DFT results

1. tetragonal RuNiCaB2 (space group I-4m2): r2SCAN phonon energy below which half of the resistivity at 77 K lies 18 meV